DFT results

According to TASK, Sc-on-Al substitutional defect near the amorphous Al2O3/amorphous InGaZnO4 heterointerface (0.5 Å into the amorphous Al2O3 from interface 2, at a site bonded to 4 O) (remark: one site in one model; shallow levels aren't counted) has a stable charge state q for any EF in the a-InGaZnO4 gap of 0.00 e.